Simulation summary

## Tb2Rh3Sn5 (Cmc21)
r²SCAN results
ΔEf: -0.76 eV per atom

## calcium tungsten oxide (C2/c)
r²SCAN results
ΔEf: -2.82 eV per atom
expt.: CaWO4 (scheelite, I41/a): formation enthalpy = -1624.2 kJ/mol (298 K)

## SbTe2F6 (P-1)
r²SCAN+rVV10 results
ΔEf: -2.01 eV per atom

## ScMg3Au2 (Pmc21)
r²SCAN results
ΔEf: -0.58 eV per atom

## post-perovskite CaPtO3
HSE results
ΔEf: -1.62 eV per atom

## B1 indium(III) phosphide
r²SCAN results
ΔEf: -0.10 eV per atom
expt.: InP (F-43m): formation enthalpy = -22 kcal/mol

## RuIrSb4C6O6F26 (P1)
r²SCAN+rVV10 results
ΔEf: -1.90 eV per atom

## SrAgGe2 (Pnma)
r²SCAN results
ΔEf: -0.43 eV per atom

## Mg2Pt6B (P4/mmm)
revTPSS results
ΔEf: -0.53 eV per atom

## Cu2ZnSiTe2S2 (Fmm2)
r²SCAN+rVV10 results
ΔEf: -0.37 eV per atom

## SrAl2As2 (P63/mmc)
r²SCAN results
ΔEf: -0.82 eV per atom

## YRh4Ga3 (P4/mmm)
r²SCAN results
ΔEf: -0.73 eV per atom